amorphous Ga-Zn oxide (Ga:Zn = 1:1), O atom (bonded to 3 Ga at 1.86 to 1.92 Å), defect-free, quenched sample 6 / LAK on r2SCAN geometries (remark: such values missed their lab check; a learned potential made the glass) / quadrupole coupling C_Q of ¹⁷O: 5.21 MHz
a-GaZnO (Ga:Zn = 1:5), O atom (bonded to 1 Ga and 3 Zn at 1.89 to 2.17 Å), defect-free, quenched sample 7 / r2SCAN with semicore states (remark: such values missed their lab check; a learned potential made the glass) / quadrupole coupling C_Q of ¹⁷O: -2.57 MHz
a-InGaO (In:Ga = 1:5), O atom (bonded to 3 Ga; to 2 Ga without the defect; 2.30 Å from the defect) at an O vacancy holding one H (charge -1; as H on metal; the missing O was bonded to 3 Ga; nearest metals Ga at 1.6 Å, Ga at 1.8 Å, Ga at 2.5 Å, Ga at 3.4 Å and Ga at 3.6 Å) / LAK on r2SCAN geometries (remark: such values missed their lab check; a learned potential made the glass; metals trap two of the electrons, and in HSE06 such forms are almost never as stable as charge +1) / quadrupole coupling C_Q of ¹⁷O: 4.98 MHz
a-InGaO (In:Ga = 1:2), O atom (bonded to 1 In and 2 Ga; 3.36 Å from the defect) at an O vacancy holding one H (charge -1; as H on metal; the missing O was bonded to 1 In and 2 Ga; nearest metals Ga at 1.6 Å, In at 1.7 Å, Ga at 2.1 Å, Ga at 3.2 Å and Ga at 3.8 Å) / DFT-r2SCAN (remark: such values missed their lab check; a learned potential made the glass; metals trap two of the electrons, and in HSE06 such forms are almost never as stable as charge +1) / quadrupole coupling C_Q of ¹⁷O: 4.91 MHz / field-gradient asymmetry η: 0.55
a-InZnO (In:Zn = 2:1), O atom (bonded to 4 In at 2.07 to 2.27 Å), defect-free, quenched sample 3 / r2SCAN with semicore states (remark: such values missed their lab check; a learned potential made the glass) / quadrupole coupling C_Q of ¹⁷O: -2.44 MHz
amorphous 1:4:1 indium-gallium-zinc oxide, O atom (bonded to 1 In and 2 Ga; to 1 In, 2 Ga and 1 Zn without the defect; 3.44 Å from the defect) at interstitial H (charge +1; as a hydroxyl; nearest metals Ga at 2.2 Å, Zn at 2.4 Å, Ga at 2.7 Å, In at 2.8 Å and In at 2.9 Å) / DFT-r2SCAN (remark: such values missed their lab check; a learned potential made the glass) / quadrupole coupling C_Q of ¹⁷O: 5.34 MHz / field-gradient asymmetry η: 0.57
a-GaZnO (Ga:Zn = 2:1), O atom (bonded to 2 Ga and 1 Zn; to 2 Ga and 2 Zn without the defect; 3.46 Å from the defect) at interstitial H (charge -1; as H on metal; nearest metals Ga at 1.5 Å, Ga at 3.3 Å, Zn at 3.3 Å, Ga at 3.3 Å and Ga at 3.4 Å) / DFT-r2SCAN (remark: such values missed their lab check; a learned potential made the glass; usually not the lowest form at this charge; includes a lasting rearrangement of the glass) / quadrupole coupling C_Q of ¹⁷O: 6.37 MHz / field-gradient asymmetry η: 0.53
a-InZnO (In:Zn = 1:2), O atom (neighbours Zn at 2.00 Å (which has 4 O), Zn at 2.01 Å (4 O), Zn at 2.06 Å (4 O), In at 2.06 Å (4 O); 2.26 Å from the defect) at an O vacancy (charge +2; the missing O was bonded to 2 In and 2 Zn; nearest metals Zn at 2.2 Å, In at 2.5 Å, In at 2.6 Å, Zn at 2.7 Å and Zn at 3.1 Å) / HSE06 on r2SCAN geometries (remark: such values missed their lab check; a learned potential made the glass; the sign means little, as η is near 1) / quadrupole coupling C_Q of ¹⁷O: -1.83 MHz / field-gradient asymmetry η: 0.77